DFT results

a shorted capacitor of wurtzite AlN (0001) between Ru(0001) electrodes, 8 cation planes thick, hcp Ru strained to fit the film, abrupt single-domain model, with 1/3 H added for each outermost cation at its top interface | TASK on r2SCAN+rVV10 geometries (remark: not checked against measurements; sensitive to the k-mesh) | up-minus-down polarization difference in n-type SBH, averaged over both electrodes: -0.11 eV
MFM capacitor at 0 V (ferroelectric: Pca21 Hf0.5Zr0.5O2 (111), both electrodes: Ir (111)), 6 cation planes thick, ordered alloy, fcc Ir strained to fit the film, abrupt single-domain model, polarization counted from cubic fluorite, with 1/2 O removed and 1/2 N added for each outermost cation at its top interface | r2SCAN+rVV10 (remark: not checked against measurements) | up-minus-down polarization difference in n-type SBH, averaged over both electrodes: -0.22 eV | energy asymmetry between the polar states, E(P_up) − E(P_down): 0.04 J/m2 | top electrode (TE) bias at which neither polarisation direction is energetically favoured (first-order approximation): -0.07 V
a shorted capacitor of polar (Pca21) Hf0.5Zr0.5O2 (111) between Ru(0001) electrodes, 6 cation planes thick, ordered alloy, hcp Ru strained to fit the film, abrupt single-domain model, polarization counted from cubic fluorite, with Ge in place of all the outermost cations at its top interface | LDA on r2SCAN+rVV10 geometries (remark: not checked against measurements) | up-minus-down polarization difference in n-type SBH, averaged over both electrodes: -0.17 eV | energy asymmetry between the polar states, E(P_up) − E(P_down): -0.47 J/m2
a shorted capacitor of polar (Pca21) ZrO2 (001) on Ti-ended TiN(111) and under Mo(110), 8 cation planes thick, rock-salt TiN and bcc Mo strained to fit the film, abrupt single-domain model, polarization counted from cubic fluorite | RPBE on r2SCAN+rVV10 geometries (remark: not checked against measurements; a band edge is near the Fermi level in r2SCAN+rVV10, so carriers may spill into the film; electrons in the film probably pin an interface's barrier) | up-minus-down polarization difference in n-type SBH, averaged over both electrodes: 0.37 eV
a shorted capacitor of wurtzite Al0.67Sc0.33N (0001) between Pt(111) electrodes, 8 cation planes thick, ordered alloy with zigzag chains of the rarer cation, fcc Pt strained to fit the film, abrupt single-domain model, with Ru in place of the metal of the electrode's first plane at its top interface | TASK on r2SCAN+rVV10 geometries (remark: not checked against measurements; an electrode reconstructed) | up-minus-down polarization difference in n-type SBH, averaged over both electrodes: -0.09 eV
short-circuited TaN(111)/Pca2_1-Hf0.5Zr0.5O2(001)/TaN(111) heterostructure with each electrode terminated by its Ta plane, 8 cation planes thick, ordered alloy, rock-salt TaN strained to fit the film, abrupt single-domain model, polarization counted from cubic fluorite, with 1/2 H added for each outermost cation at its top interface | TASK on r2SCAN+rVV10 geometries (remark: not checked against measurements; an electrode reconstructed) | up-minus-down polarization difference in n-type SBH, averaged over both electrodes: -0.47 eV
a shorted capacitor of wurtzite AlN (0001) between Pt(111) electrodes, 8 cation planes thick, fcc Pt strained to fit the film, abrupt single-domain model, with 2/3 N added for each outermost cation at its top interface | PBEsol on r2SCAN+rVV10 geometries (remark: not checked against measurements; an electrode reconstructed) | up-minus-down polarization difference in n-type SBH, averaged over both electrodes: -0.24 eV | energy asymmetry between the polar states, E(P_up) − E(P_down): -0.94 J/m2
shorted metal-ferroelectric-metal structure of Pca2_1 Hf0.5Zr0.5O2(001) with W(110) as top and bottom electrodes, 8 cation planes thick, ordered alloy, bcc W strained to fit the film, single domain, polarization counted from cubic fluorite, with Ga in place of all the outermost cations and 1/2 O removed for each outermost cation at its top interface | LDA on r2SCAN+rVV10 geometries (remark: not checked against measurements; an interface reacted) | up-minus-down polarization difference in n-type SBH, averaged over both electrodes: -0.67 eV | energy asymmetry between the polar states, E(P_up) − E(P_down): -1.27 J/m2